crystal & system & functional & remark & nuclear quadrupole coupling constant C_Q of ¹⁷O [MHz] & electric-field-gradient (EFG) asymmetry η \\
\hline
InGaZnO4 in a low-density amorphous state at 5.24 g/cm³ & O atom (bonded to 2 In and 2 Ga; to 2 In and 1 Ga without the defect; 3.88 Å from the defect) at an O vacancy holding one H (charge -1; as H on metal; the missing O was bonded to 1 Ga and 2 Zn; nearest metals Zn at 1.3 Å, Zn at 1.6 Å, Ga at 1.7 Å, In at 3.1 Å and Zn at 3.5 Å) & r²SCAN & such values missed their lab check; a learned potential made the glass; metals trap two of the electrons, and in HSE06 such forms are almost never as stable as charge +1 & 3.64 & 0.65 \\